Computed values

ordered Cd0.5Mg0.5S0.75Se0.25 (Pmm2) by PET-OMat-S (machine-learned potential) → lowest ω_opt(Γ) (< 0 if imaginary) 44.97 1/cm
PtNaCsH2 (R3m) by RS-DDH → calculated band gap E_g 3.50 eV